DFT results

- RuPtCu2Al8 (C222): DFT-r2SCAN formation energy from the elements -0.39 eV/atom
- WMoO6 (Cmm2): DFT-r2SCAN (remark: doubtful) average electron effective mass 0.43 mₑ
- CdZn2S2Se (I-4m2), uniaxial strain ∥ [100]: +2%: DFT-PBEsol lattice constant c 16.72 Å, ρ_calc 4.815 g/cm^3, average nearest-neighbor distance 2.393 Å, smallest first-neighbour distance of zinc 2.346 Å, longest Zn bond length in the first coordination shell 2.444 Å, mean lateral strain ε_lat -0.639 %
- In3GaSe4 (I-42m), with the lattice vectors of In3GaTe4: DFT-PBEsol (remark: without LO-TO splitting) highest-frequency Γ mode without LO–TO splitting 232 1/cm